Simulation summary

DFT (LDA) gives Zr<sub>2</sub>NbSi<sub>2</sub> (space group P4/mbm, no. 127) a near-Fermi-level density of states (DOS, window half-width ≈ 0.4 eV) of 0.474 states/eV per atom.